DFT results

Al7GaAg4 in R3m, #160, in the Cu4GaAl7 lattice
functional: PBEsol
mean distance to the nearest neighbour: 2.477 Å
mean distance from the Ag site to its 8 nearest neighbours: 2.480 Å

Ga2InAs2Sb in P3m1, #156, +2.4% strain along [1-100], no Poisson relaxation
functional: PBEsol
mean distance to the nearest neighbour: 2.555 Å
shortest distance from Ga to its first shell of neighbours: 2.476 Å
longest distance from Ga to its first shell of neighbours: 2.657 Å

CaH2O2 in P-3m1, #164, (0001) biaxial strain, ε∥ = +1.5%, ε⊥ = 0
functional: PBE+D3(BJ)
mean distance to the nearest neighbour: 1.256 Å
shortest distance from O to its first shell of neighbours: 0.974 Å
longest distance from O to its first shell of neighbours: 0.974 Å

CaMgNH in I-4m2, on the lattice of CaMgNF
functional: r2SCAN
mean distance to the nearest neighbour: 2.253 Å
mean distance from the H site to its 4 nearest neighbours: 2.331 Å

Sn2GeSi3N8 in Pm, +3.6% biaxial strain in the (001) plane, other dimensions held
functional: PBEsol
mean distance to the nearest neighbour: 1.820 Å
shortest distance from Sn to its first shell of neighbours: 1.987 Å
longest distance from Sn to its first shell of neighbours: 2.075 Å

Al5Co in P2/m, #10, (001) biaxial strain, ε∥ = +2%, ε⊥ = 0
functional: PBE
mean distance to the nearest neighbour: 2.627 Å
shortest distance from Co to its first shell of neighbours: 2.568 Å
longest distance from Co to its first shell of neighbours: 2.895 Å

In2O in Pn-3m, #224
functional: PBEsol
mean distance to the nearest neighbour: 2.178 Å
lattice constant a: 5.029 Å
mean distance from the In site to its 2 nearest neighbours: 2.178 Å

Ga6Te3Se2S, sheet, +1% biaxial strain in its plane
functional: PBE
mean distance to the nearest neighbour: 2.512 Å
height between the outermost atoms: 5.154 Å
shortest distance from Se to its first shell of neighbours: 2.497 Å
longest distance from Se to its first shell of neighbours: 2.552 Å

TiHfN2 in P3m1, on the lattice of TiMoN2
functional: PBE
mean distance to the nearest neighbour: 1.955 Å
mean distance from the Hf site to its 4 nearest neighbours: 2.075 Å

Mo3S4Se2 in P3m1, #156, in the Hf3S4Se2 lattice
functional: rev-vdW-DF2
mean distance to the nearest neighbour: 2.526 Å
mean distance from the Mo site to its 6 nearest neighbours: 2.543 Å

SnTiSe4, two-dimensional crystal, both in-plane lattice constants changed by -1.5%
functional: PBE
mean distance to the nearest neighbour: 2.603 Å
height between the outermost atoms: 3.211 Å
shortest distance from Sn to its first shell of neighbours: 2.713 Å
longest distance from Sn to its first shell of neighbours: 2.753 Å

Al2GaScN4 in Pm, #6, sheared by +1.8% between the [001] and [010] axes
functional: PBE
mean distance to the nearest neighbour: 1.929 Å
shortest distance from Ga to its first shell of neighbours: 1.929 Å
longest distance from Ga to its first shell of neighbours: 1.998 Å